First-principles data

Al-site Ge in Y3AlN in Pm-3m (1 in every 7 substituted) was studied in r²SCAN+rVV10, where its density of states N(E) averaged over approximately EF ± 0.4 eV equals 0.394 states/eV per atom.

Within r²SCAN+rVV10, Fe-site Co (site 2 of 4) in TaNb2Fe8Al in P3m1 (1 in every 24 substituted) is found to have a density of states N(E) averaged over approximately EF ± 0.4 eV of 0.783 states/eV per atom, a spin polarisation of the electronic states near the Fermi level of 16.96 %, a net spin magnetisation per cell of 47.3 Bohr magnetons and a highest spin moment of any atom of 2.476 Bohr magnetons.

La2Ir4AsP3 in P-4m2 was studied in r²SCAN+D3(BJ)-ATM, where its density of states N(E) averaged over approximately EF ± 0.4 eV equals 0.428 states/eV per atom.

MgLa2Zn4Si3 in P-4m2 was studied in DFT (r2SCAN), where its density of states N(E) averaged over approximately EF ± 0.4 eV equals 0.298 states/eV per atom.

Sc4Zr5 in I4/mmm was studied in DFT (PBEsol), where its density of states N(E) averaged over approximately EF ± 0.4 eV equals 1.371 states/eV per atom.

Within rSCAN, a neutral Nb antisite on the In site in NbV4In in F-43m (supercell size: 24 atoms) is found to have a density of states N(E) averaged over approximately EF ± 0.4 eV of 1.119 states/eV per atom.

Neutral interstitial O in TaW3MoN5 in P3m1 (supercell size: 40 atoms) was studied in hybrid DFT (HSE06), where its density of states N(E) averaged over approximately EF ± 0.4 eV equals 0.347 states/eV per atom.

Si-site Sn in Y4SiPTe2 in P2/m (1 in every 4 substituted) was studied in DFT (PBEsol), where its density of states N(E) averaged over approximately EF ± 0.4 eV equals 0.289 states/eV per atom.

Within AM05, a neutral Cu vacancy (3-fold site) in covellite CuS in P63/mmc (36-atom cell) is found to have a density of states N(E) averaged over approximately EF ± 0.4 eV of 0.395 states/eV per atom.

Within mBEEF, In6Al7 in R-3m (remark: doubtful) is found to have a density of states N(E) averaged over approximately EF ± 0.4 eV of 0.380 states/eV per atom.

Zn-site Au in CaZnIn5 in P4/mmm (1 in every 4 substituted) was studied in r²SCAN+D3(BJ), where its density of states N(E) averaged over approximately EF ± 0.4 eV equals 0.392 states/eV per atom.

Within DFT (r2SCAN), As-site Sn (site 2 of 2) in Y8GeAs4S3 in R-3m (1 in every 8 substituted) is found to have a density of states N(E) averaged over approximately EF ± 0.4 eV of 0.207 states/eV per atom.

Within DFT (r2SCAN), a neutral missing Al atom in Hf2Ga2Al in P4/mbm (supercell size: 40 atoms) is found to have a density of states N(E) averaged over approximately EF ± 0.4 eV of 0.390 states/eV per atom.

Within DFT (PBEsol), Sn-site In in Au2Zn3Sn2 in P6_3/mmc (1 in every 12 substituted) is found to have a density of states N(E) averaged over approximately EF ± 0.4 eV of 0.313 states/eV per atom.

Within DFT (PBEsol), Pt-site W (site 2 of 2) in FePt3 in P4/mmm (1 in every 24 substituted) is found to have a density of states N(E) averaged over approximately EF ± 0.4 eV of 0.878 states/eV per atom, a spin polarisation of the electronic states near the Fermi level of 1.60 %, a net spin magnetisation per cell of 1.498 Bohr magnetons and a highest spin moment of any atom of 3.267 Bohr magnetons.

Within DFT (PBEsol), MgScSe2 in P-3m1 is found to have a density of states N(E) averaged over approximately EF ± 0.4 eV of 0.348 states/eV per atom.

Within hybrid DFT (HSE06), Al2PAs in R-3m is found to have a density of states N(E) averaged over approximately EF ± 0.4 eV of 0.246 states/eV per atom.

A neutral missing Au atom (site 2 of 3) in Ba3Au4 in R-3 (supercell size: 28 atoms) was studied in hybrid DFT (HSE06), where its density of states N(E) averaged over approximately EF ± 0.4 eV equals 0.542 states/eV per atom.

Within vdW-DF-C09, a neutral Rh antisite on the Y site in Y2Rh3Si in P6_3/mmc (supercell size: 36 atoms) is found to have a density of states N(E) averaged over approximately EF ± 0.4 eV of 0.583 states/eV per atom.

A neutral missing Rh atom (11-fold site) in ScRh6As4 in P-6m2 (supercell size: 33 atoms) was studied in hybrid DFT (HSE06), where its density of states N(E) averaged over approximately EF ± 0.4 eV equals 0.382 states/eV per atom.

Se-site S (site 2 of 4) in Mo3VSe8 in Pmm2 (with 12.5% sulfur) was studied in DFT (LDA), where its density of states N(E) averaged over approximately EF ± 0.4 eV equals 0.333 states/eV per atom.

Within optB86b-vdW, Ag-site Ru in alpha′-Ag3In in Pm-3m (1 in every 24 substituted) is found to have a density of states N(E) averaged over approximately EF ± 0.4 eV of 0.375 states/eV per atom.

Within DFT (r2SCAN), Sn-site Be in A15 Ta3Sn (with 6.25% beryllium) (remark: doubtful: the k-mesh, or the interpolation on it, may be too coarse) is found to have a density of states N(E) averaged over approximately EF ± 0.4 eV of 0.932 states/eV per atom.

Within GAM, O-site S in YbBi2O4I in P4/mmm (1 in every 16 substituted) is found to have a density of states N(E) averaged over approximately EF ± 0.4 eV of 0.615 states/eV per atom.

V substituting for Y in YB6 in Pm-3m (1 in 8) was studied in DFT (PBEsol), where its density of states N(E) averaged over approximately EF ± 0.4 eV equals 0.139 states/eV per atom, its spin polarisation of the electronic states near the Fermi level equals 3.33 %, its net spin magnetisation per cell equals 2.86 Bohr magnetons and its highest spin moment of any atom equals 2.142 Bohr magnetons.

Nb2Mo4IrAl in Pm was studied in mBEEF, where its density of states N(E) averaged over approximately EF ± 0.4 eV equals 0.958 states/eV per atom.

Within GFN1-xTB (tight binding), Se-site P (next to 3 Mo and 1 Y) in Chevrel-phase YMo6Se8 (1 in every 16 substituted) is found to have a density of states N(E) averaged over approximately EF ± 0.4 eV of 0.841 states/eV per atom.

Within DFT (PBEsol), Sn-site Sb (4-fold site) in Sr2Zn4GaSn3 in P-4m2 (1 in every 12 substituted) is found to have a density of states N(E) averaged over approximately EF ± 0.4 eV of 0.243 states/eV per atom.

Within HISS, Zr-site Sc (3-fold site) in Zr3C2Sn MAX phase (1 in every 18 substituted) is found to have a density of states N(E) averaged over approximately EF ± 0.4 eV of 0.204 states/eV per atom.

A neutral missing W atom in WMo5N6 in R32 (supercell size: 48 atoms) was studied in DFT (PBEsol), where its density of states N(E) averaged over approximately EF ± 0.4 eV equals 0.487 states/eV per atom.

Within DFT (r2SCAN), Pt3Ni5 in R3m is found to have a density of states N(E) averaged over approximately EF ± 0.4 eV of 0.900 states/eV per atom, a spin polarisation of the electronic states near the Fermi level of -61.31 % and a highest spin moment of any atom of 1.066 Bohr magnetons.

Within DFT (PBEsol), MgMnP in P4/nmm is found to have a density of states N(E) averaged over approximately EF ± 0.4 eV of 0.545 states/eV per atom, a spin polarisation of the electronic states near the Fermi level of -22.16 % and a highest spin moment of any atom of 1.582 Bohr magnetons.